Simulation summary

According to PBE0-D3(BJ)//ωB97X-D3(BJ), the gas-phase reaction Si(CH3)3(OCH3) + Si(O)(OSiH3)2 → Si(CH3)3(OSi(OCH3)(OSiH3)2) (second reactant: a molecular model of a silanone, which is an Si=O; surface modeled: silica) (remark: not checked against measurements) has a Δ_rH(298 K) of -329.1 kJ mol⁻¹.

At the r2SCAN+rVV10//rev-vdW-DF2 level, SiOH(ads) → OH(ads) + Si(ads) on Si-terminated Mo₅Si₃(110) (remark: the same calculation in rev-vdW-DF2 missed its lab check) shows a forward barrier E_a,fwd, referenced to the adsorbed reactant of 1.20 eV.

According to r2SCAN molecular dynamics, the O recoil in SiO₂ (α-quartz structure, PKA coordinated by 2 Si, 180-atom supercell, T = 0 K, recoil direction ~3° from [112̄0] and 22° from the direction to a bonded neighbor, impact parameter 0.3 Å to the O atom 4.9 Å ahead, single trajectory at a PKA energy of 39.1 eV) has a PKA displacement at t = 2.59 fs of 0.54 angstrom, a PKA displacement at t = 3.66 fs of 0.71 angstrom, a PKA displacement at t = 5.53 fs of 0.91 angstrom, a PKA displacement at t = 8.81 fs of 1.18 angstrom, a PKA displacement at t = 13 fs of 1.56 angstrom and a PKA displacement at t = 18.38 fs of 2.06 angstrom.

According to HSE06, a vacancy of Si in HfSiO4 in I41/amd (charge +1, spin 3/2, about Cs symmetry, nucleus: O with 1 Si at 1.78 Å and 2 Hf at 2.20 to 2.29 Å, 4.59 Å from the atom with the most spin, mean of 2 alike) (remark: this charge is never the stable one; a lower, rearranged state exists; the state is in doubt; the ground state is unsure) has a ¹⁷O isotropic hyperfine coupling constant of -19.6 MHz, a ¹⁷O dipolar hyperfine coupling T (A∥ = a_iso + 2T) of -25.3 MHz, an oxygen-17 quadrupole coupling constant (QCC) of -6.90 MHz, a quadrupole asymmetry parameter of 0.61, a net unpaired spin inside the atomic Voronoi polyhedron of 0.472 electrons and an atomic s spin population ρ_s (PAW sphere) of 0.011 electrons.

At the r2SCAN (VASP) level, Zn on In's site at the intrinsic stacking fault on (111) in InAs in F-43m (charge -1) shows a zinc Bader net charge at the nearest site to the fault plane of 0.6 e, a distance from Zn on the site closest to the fault plane to its nearest As neighbor of 2.490 angstrom, a Zn off-site displacement (site nearest the fault plane) of 0.00 angstrom, a net atomic charge of Zn from Bader analysis, far from the fault of 0.6 e, a shortest Zn–As bond length far from the fault of 2.488 angstrom and an off-center displacement of Zn far from the fault of 0.00 angstrom.

At the PBE0-D3(BJ) on r2SCAN+rVV10 geometries level, one H2O molecule in a-Ga₂O₃ (most stable location in one simulation box, center-to-nearest-atom distance in undisturbed glass: 2.24 Å, shortest contact: H···O 1.68 Å) (remark: not checked against measurements; a learned potential made the glass; for the intact gas, which may also react with the glass) shows an insertion energy (from the gas phase, negative when bound) of -0.30 eV.

According to HSE06, interstitial H in amorphous In-Ga-Zn oxide (In:Ga:Zn = 2:1:3) (remark: a learned potential made the glass; the activation energy is too high, to judge by measurements) has a sample-to-sample σ of the long-range E_m referenced to the deepest site, q = +1 of 0.14 eV.

According to HSE06, Cr substituting for Si in 4H-SiC in P6₃mc (4H polytype, charge +1, spin 1/2, on the hexagonal site of Si, about C1 symmetry, nucleus: Si with 4 C at 1.88 to 1.91 Å, 3.1 Å from the atom with the most spin, mean of 3 alike) (remark: the isotropic part lacks core polarization) has a ²⁹Si a_iso of -17.3 MHz and an A_dip(²⁹Si) (A∥ = A_iso + 2A_dip) of -1.16 MHz.

At the r2SCAN with semicore states level, an O atom (bonded to 3 In at 2.06 to 2.08 Å) in amorphous In₂O₃ (no defects, quench #2) (remark: such values missed their lab check; a learned potential made the glass) shows a ¹⁷O quadrupole coupling constant (C_Q) of 5.02 MHz.

According to PBEsol, Vac_Mo-mediated Ga_Mo diffusion in bcc Mo (path: the lowest for long-range travel) (remark: this method missed its lab check) has a ΔP_min, lowest principal value of the transition-state elastic dipole tensor less the orientational average of the ground-state one (P > 0 for expansion) of -4.9 eV, an intermediate principal component of the activation elastic dipole, saddle point minus orientation-averaged ground state (positive if it expands the crystal) of 0.4 eV and a largest eigenvalue of ΔP_ij = P_ij(saddle) − ⟨P_ij(ground state)⟩ averaged over orientations (positive for lattice expansion) of 2.6 eV.

At the LDA on r2SCAN+rVV10 geometries level, a free-standing (110) film of 8 cation layers cut from cubic (fluorite, Fm-3m) CeO2 (with 2 × (O replaced by NH) on each face per 42 Å² cell) (remark: not checked against measurements; sensitive to the arrangement of H) shows an absolute electrostatic potential energy difference between the vacuum regions on either side of the slab of 0.00 eV.

At the HSE06 level, As substituting for Zr in monoclinic ZrO₂ (charge -2, spin 1/2, about C1 symmetry, nucleus: O with 3 Zr at 2.05 to 2.16 Å, 2.42 Å from the atom with the most spin) (remark: this charge is never the stable one) shows a ¹⁷O isotropic hyperfine coupling constant of -24.6 MHz, a ¹⁷O dipolar hyperfine coupling T (A∥ = a_iso + 2T) of -4.67 MHz, a net unpaired spin inside the atomic Voronoi polyhedron of 0.042 electrons, an atomic s spin population ρ_s (PAW sphere) of 0.003 electrons and a l = 1 component of the spin population in the atom's PAW sphere of 0.020 electrons.